Calculated properties

With HSEsol, we obtain for V_In in CuAu-type GaInAs2 (ordered alloy, lowest-energy configuration for each charge state) (remark: not checked against measurements) a relaxation volume (charge -2, Fermi level at the valence band top) of -28.1 Å³, a relaxation volume (charge -2, Fermi level at the conduction band bottom) of -58.7 Å³, a slope of the formation energy with tensile biaxial strain in the (001) plane (charge -2, Fermi level at the valence band top) of 265 meV/%, a slope of the formation energy with tensile strain under uniaxial stress along [100] of the tetragonal cell (charge -2, Fermi level at the valence band top, minimum over orientations) of 86 meV/% and a slope of the formation energy with tensile strain under uniaxial stress along [100] of the tetragonal cell (charge -2, Fermi level at the valence band top, maximum over orientations) of 173 meV/%.
Calculations on the (As_Ge–V_Ge) defect complex in tetragonal germanium(IV) oxide (energetically preferred configuration in each charge state) with HSEsol (remark: not checked against measurements) yield a relaxation volume (charge -3, Fermi level at the valence band top) of 5.7 Å³, a relaxation volume (charge -3, Fermi level at the conduction band bottom) of -19.3 Å³, a slope of the formation energy with tensile biaxial strain in the (001) plane (charge -3, Fermi level at the valence band top) of -193 meV/% and a slope of the formation energy with tensile strain under uniaxial stress along [100] (charge -3, Fermi level at the valence band top) of -50 meV/%.
Calculations on W_Si in beta-carborundum (energetically preferred configuration in each charge state) with DD-r2SCAN (remark: not checked against measurements) yield a relaxation volume (charge +1, Fermi level at the valence band top) of 6.6 Å³, a relaxation volume (charge +1, Fermi level at the conduction band bottom) of 6.3 Å³, a slope of the formation energy with tensile biaxial strain in the (001) plane (charge +1, Fermi level at the valence band top, minimum over orientations) of -149 meV/%, a slope of the formation energy with tensile biaxial strain in the (001) plane (charge +1, Fermi level at the valence band top, maximum over orientations) of -91 meV/%, a slope of the formation energy with tensile strain under uniaxial stress along [110] (charge +1, Fermi level at the valence band top, minimum over orientations) of -79 meV/% and a slope of the formation energy with tensile strain under uniaxial stress along [110] (charge +1, Fermi level at the valence band top, maximum over orientations) of -48 meV/%.
With r2SCAN, we obtain for Sc_Si in scandium monosilicide (ScSi) [Cmcm] a relaxation volume (96-site supercell) of 13.0 Å³ and a Bader charge of the antisite Sc atom of 0.32 e.
With r2SCAN, we obtain for interstitial Cr in HfO2 [Pca21] (in the lowest form on its migration path) (remark: not checked against measurements) a relaxation volume (charge +3, Fermi level at the valence band top) of 19.5 Å³ and a relaxation volume (charge +3, Fermi level at the conduction band bottom) of 24.9 Å³.
With r2SCAN, we obtain for a vacancy of O in α-quartz SiO2 [P3221] (in its lowest form at each charge) (remark: not checked against measurements) a relaxation volume (charge +2, Fermi level at the valence band top) of -3.3 Å³, a relaxation volume (charge +2, Fermi level at the conduction band bottom) of 26.5 Å³, a slope of the formation energy with tensile biaxial strain in the (001) plane (charge +2, Fermi level at the valence band top) of 26 meV/%, a slope of the formation energy with tensile strain under uniaxial stress along [100] (charge +2, Fermi level at the valence band top, minimum over orientations) of -22 meV/% and a slope of the formation energy with tensile strain under uniaxial stress along [100] (charge +2, Fermi level at the valence band top, maximum over orientations) of 37 meV/%.
With r2SCAN, we obtain for Rh vacancy in RhAl [Pm-3m] a relaxation volume (216-site supercell) of -4.6 Å³ and a distance from the vacant site to the nearest Al atom of 2.47 Å.
Calculations on Ti_Ru in elemental ruthenium (Ru) with r2SCAN (remark: the same calculation in PBEsol missed its lab check) yield a relaxation volume of 1.8 Å³, a slope of the formation energy with tensile biaxial strain in the (001) plane of -32 meV/% and a slope of the formation energy with tensile strain under uniaxial stress along [100] of -12 meV/%.
With r2SCAN, we obtain for Ru_Co in fluorite-type cobalt disilicide (remark: not checked against measurements) a relaxation volume of 7.2 Å³, a slope of the formation energy with tensile biaxial strain in the (001) plane of -70 meV/% and a slope of the formation energy with tensile strain under uniaxial stress along [100] of -22 meV/%.
Calculations on Y_Zr in baddeleyite (zirconium(IV) oxide) (energetically preferred configuration in each charge state) with HSE06 (remark: not checked against measurements) yield a relaxation volume (charge -1, Fermi level at the valence band top) of 6.4 Å³, a relaxation volume (charge -1, Fermi level at the conduction band bottom) of 7.0 Å³, a slope of the formation energy with tensile biaxial strain in the (001) plane (charge -1, Fermi level at the valence band top) of -152 meV/% and a slope of the formation energy with tensile strain under uniaxial stress along [100] (charge -1, Fermi level at the valence band top) of -71 meV/%.
With r2SCAN, we obtain for F on N's site in wurtzite GaN [P63mc] (in its lowest form at each charge) (remark: not checked against measurements) a relaxation volume (charge 0) of 5.6 Å³, a slope of the formation energy with tensile biaxial strain in the (001) plane (charge 0) of -49 meV/%, a slope of the formation energy with tensile strain under uniaxial stress along [100] (charge 0, minimum over orientations) of -71 meV/% and a slope of the formation energy with tensile strain under uniaxial stress along [100] (charge 0, maximum over orientations) of 64 meV/%.
With r2SCAN, we obtain for P on Rh's site in RhSi [Pnma] a relaxation volume (192-site supercell) of 5.6 Å³, a distance from the defect atom to the nearest Si atom of 2.27 Å, a displacement of the P defect atom from the center of its site of 0.48 Å and a Bader charge of the P defect atom of -1.19 e.